Calculated properties

Formula  Case  Theory  Remark  C···C distance in the TS, breaking bond [Å]  ν‡ (magnitude of the imaginary frequency, fixed slab) [1/cm]  net Bader charge on the adsorbate in the activated complex [e]  ΔZPE‡ (forward) [eV]
elementary step CCCHCHCO* + * → CHCHCC* + CO* on Ir(100)  -  rev-vdW-DF2  -  1.73  341  -0.73  -0.06
the reaction CCHCHCHCO* → CHCHCHC* + CO* on Pt(111)  -  rev-vdW-DF2  -  2.06  454  -0.20  -0.07
reaction cyclo[C(CC)CHCHCHCH]* → CHCHCHCHCCC* on Mo(110) precovered with 10.7 O per nm²  slab area 1.12 × 10⁻¹⁴ cm² per cell  rev-vdW-DF2  the layer has a lower arrangement that the search missed; the barrier may be far too high, as the path may not begin at the reactant's lowest pose; the layer rearranges into a higher form than its reference, and a lower one may exist  2.00  383  -1.52  -0.08
CCHCC* dissociation into CCHC* and C* on Si-terminated HfSi(210), cell axes b < c < a  -  rev-vdW-DF2  -  2.26  171  -3.90  -0.06
fragmentation of CHC* into surface-bound CH and C on the silicon/titanium-terminated (131) plane of C54 TiSi2 (unit cell with a < b < c)  -  rev-vdW-DF2  -  2.24  299  -3.07  -0.05
surface CH3CCCCH2 splitting into CH3CC and CH2C, all adsorbed, on Al/Rh-terminated RhAl(110) precovered with 4.9 AlCl per nm²  slab area 1.01 × 10⁻¹⁴ cm² per cell  rev-vdW-DF2  -  1.97  337  -1.13  -0.06
surface reaction CCHCHC* → CHCHC* + C* on hexagonal MoSi2(10-11) terminated by silicon  -  rev-vdW-DF2  -  2.10  407  -3.98  -0.10
CHC(C)CC(ads) → CCCC(ads) + CH(ads) on mixed-terminated (Al/Ru) RuAl(110)  -  rev-vdW-DF2  -  1.94  490  -2.35  -0.06
elementary step CH2C(C)CH* → CH2CC* + CH* over Al/Cu-terminated η2-CuAl(001) with lattice axes ordered b < c < a  -  rev-vdW-DF2  -  2.01  373  -3.43  -0.09
cyclo[CCHCHCHCHCH]* → CHCHCHCHCCH* on Cu(111)  -  rev-vdW-DF2  -  2.22  361  -0.80  -0.17